DFT results

According to PBEsol+D3(BJ), InB3N2P2 [Pmm2] has a computed VBM–CBM gap of 0.4 eV.
According to HSE06, Li2Nb4O11 [C2/m] (at 12 gigapascals) has a computed VBM–CBM gap of 4.0 eV.
According to HSEsol, Na12Au2CuAgO8 [Amm2] has a computed VBM–CBM gap of 2.9 eV.
According to LDA, ZrTe2 [P-3m1] (fixed IrTe2 cell) has a computed VBM–CBM gap of 0.0 eV.